{"compound": "InAs", "space_group": "F-43m", "system": "in tension along [210], other stresses relaxed", "method": "r2SCAN", "length of the most stretched In–As bond at 0% tensile strain [Å]": 2.646, "length of the most stretched In–As bond at 1% tensile strain [Å]": 2.651, "length of the most stretched In–As bond at 2.5% tensile strain [Å]": 2.660, "length of the most stretched In–As bond at 5% tensile strain [Å]": 2.678, "length of the most stretched In–As bond at 7.5% tensile strain [Å]": 2.699, "length of the most stretched In–As bond at 10% tensile strain [Å]": 2.722}
{"compound": "VN", "space_group": "P-6m2", "system": "interstitial Mg", "method": "RPBE on r²SCAN geometries", "remark": "not checked against measurements; a structure wasn't relaxed in its final electronic state", "solution energy of Mg relative to bulk Mg [eV]": 10.01}
{"compound": "Mg-doped InAlP2 (P-4m2, 6.25% of In sites substituted, 6.8×10²⁰ cm⁻³)", "system": "ordered alloy, periodic array of neutral dopants, at the undoped r2SCAN lattice, no spin-orbit coupling", "method": "r2SCAN", "remark": "the same calculation in HSE06 missed its lab check", "computed hole-induced band gap change in the pristine host (jellium model, equal carrier density) [eV]": 0.028, "optical effective mass of the undoped host with the same number of holes in a jellium background [m0]": 0.666, "unscreened plasma energy E_p of the host crystal with the same hole density compensated by jellium instead of dopant ions [eV]": 1.19}
{"compound": "the aqueous equilibrium [Mo(H2O)6]³⁺ + HPO4²⁻ ⇌ [Mo(HPO4)(H2O)5]⁺ + H2O", "system": "ligand, in any protonation state: phosphate", "method": "LC-ωPBE-D3(BJ)/SMD//B3LYP-D4 with no outer waters", "remark": "the same calculation in ωB97M-V/SMD missed its lab check; the method's mean absolute error on like measurements is 10.4 log units", "decadic logarithm of the complexation constant at 25 °C": 23.8}
{"compound": "the reaction SiH2I2* → SiHI2* + H* on Si-terminated NiSi2(111) precovered with 8.7 Cl per nm²", "system": "1.15 nm² cell", "method": "optB88-vdW//rev-vdW-DF2", "remark": "the same calculation in rev-vdW-DF2 missed its lab check on clean surfaces' barriers; the surface itself rearranges; the layer rearranges into a higher form than its reference, and a lower one may exist", "E_a from the adsorbed reactant [eV]": 2.20, "apparent activation barrier, referenced to the gas-phase reactant [eV]": 1.69, "transition-state destabilization relative to the clean surface, both energies referenced to the gas (positive = less stable) [eV]": 1.63}
{"compound": "α-GaN", "system": "(Be_Ga + Mn_Ga) complex, in its lowest form at each charge", "method": "HSE06", "remark": "not checked against measurements", "lowest principal value of the force dipole tensor at defect charge q = 0 (positive when it dilates the crystal) [eV]": -12.4, "middle principal value of the elastic dipole tensor P_ij at q = 0 (positive = expands the crystal) [eV]": -10.1, "largest principal value of the elastic dipole tensor in charge state 0 (positive for lattice expansion) [eV]": -5.7}
{"compound": "interstitial oxygen near the interface between amorphous ZrO2 and the underlying amorphous SiO2", "system": "0.6 Å into the amorphous ZrO2 from interface 1, bonded to 2 O at charge +2, bonded to 2 Si + 1 Zr at charge -2, Fermi level at the VBM of amorphous ZrO2, against O2 molecules", "method": "r2SCAN", "remark": "one site in one model; its depth differs with its charge; not checked against measurements", "formation energy for a defect charge of +2 [eV]": 0.72}
{"compound": "V_O in amorphous In-Si-Zn-O (In:Si:Zn = 3:1:2 at. ratio)", "system": "mean over 3 sites with 2 In + 1 Zn around the O site", "method": "HSE06", "remark": "a learned potential made the glass; not checked against measurements; the RPA puts such levels lower in energy; leaves out sites that trap nothing; some of its traps are shallow in r2SCAN, and may ionise in a larger cell", "E_CBM - E(2+/0) [eV]": -0.07, "energy of the conduction band minimum relative to the (+2/0) transition level, after any downhill hop at each charge [eV]": -0.09, "E_c − E_t(+2/0), both charges kept at one site [eV]": 0.01}
{"compound": "aqueous-phase reaction between H2O and W(O)2(OH)(NHW(O)2(OH)) producing W(O)2(OH)(NH2) and W(O)2(OH)2", "system": "undissociated molecules at 1 mol/L in pure water, no explicit solvent", "method": "PBE0-D3(BJ)/SMD//B3LYP-D4", "remark": "checked against only a few measurements", "reaction Gibbs energy Δ_rG at 25 °C [kJ mol⁻¹]": -48.0}
{"compound": "polar orthorhombic (Pca21) ZrO2 with Mg on 6.25% of the cation sites and W on 6.25% of the cation sites", "system": "stress-free, one quasi-random Zr28Mg2W2O64 cell, uniform polarization reversal with oxygen crossing the cation planes, through Pbcm", "method": "PBEsol", "remark": "not checked against measurements", "polarization reversal barrier [meV per formula unit]": 121.5, "E_reversed − E_initial (dopants fixed in place) [meV per formula unit]": 2.1, "spontaneous polarization P_s (half the switched charge along c) [μC cm⁻²]": 68.3}
{"compound": "In-Ga-Zn oxide (amorphous, 2:1:3 metal atomic ratio)", "system": "O atom (bonded to 2 In and 2 Zn; 3.37 Å from the defect) at an O vacancy (charge 0; the missing O was bonded to 1 Ga and 2 Zn; nearest metals Ga at 1.4 Å, Zn at 1.5 Å, Zn at 2.1 Å, Zn at 3.1 Å and In at 3.5 Å)", "method": "r2SCAN", "remark": "such values missed their lab check; a learned potential made the glass", "nuclear quadrupole coupling constant C_Q of ¹⁷O [MHz]": 2.03, "quadrupolar asymmetry": 0.43}
{"compound": "cubic CaF2", "system": "Va_F, net spin 1 μB at charge 0 and 0 μB at charge -1", "method": "r2SCAN", "remark": "such values missed their lab check", "emission FWHM at 0 K for hole capture in charge state -1 [eV]": 0.57}
{"compound": "cubic Al3 As4 In1", "space_group": "P-43m", "system": "Zn_In, an ordered alloy", "method": "HSE06", "nearest-neighbour Zn–As distance, charge state -1 [Å]": 2.47, "displacement of Zn from the lattice site in charge state -1 [Å]": 0.00}
{"compound": "Si-rich hydrogenated amorphous silicon nitride (a-SiN:H, 13 at.% H, Si52N56H16 supercell)", "system": "reaction Si-Si + NH3 → Si-NH2 + H-Si of one molecule with one Si-Si bond, at one 2.37 Å bond picked as typical, with the attacked Si bonded to 2 N and 2 Si, and the leaving Si to 1 H, 2 N and 1 Si at angles of 100°, 114° and 119° to the bond", "method": "r²SCAN on r²SCAN+rVV10 geometries", "remark": "the same calculation in r2SCAN+rVV10 missed its lab check on reaction energies; the glass is a bond-switching model; other bonds change too", "energy of the product minus that of the free molecule plus the empty glass [eV]": 0.93}
{"compound": "hydroxylated monoclinic HfO2(-111) with 2.3 terminal and 2.3 bridging OH/nm²", "system": "reaction O-H* + MoCl5 → O-MoCl4* + HCl (first ligand exchange), 1.31 nm² cell", "method": "r²SCAN+rVV10", "bond distance of the new Mo-O bond in the product state [Å]": 2.27}
{"compound": "polar orthorhombic (Pca21) Hf0.5Zr0.5O2 with Li on 6.25% of the cation sites and compensating vacancies on 4.69% of the O sites", "system": "stress-free, one quasi-random Hf15Zr15Li2O61 cell, uniform polarization reversal with oxygen crossing the cation planes, through Pbcm", "method": "r2SCAN", "remark": "not checked against measurements; the polar phase is strongly distorted", "polarization reversal barrier [meV per formula unit]": 174.1, "E_reversed − E_initial (dopants fixed in place) [meV per formula unit]": 26.3, "spontaneous polarization P_s (half the switched charge along c) [μC cm⁻²]": 71.3}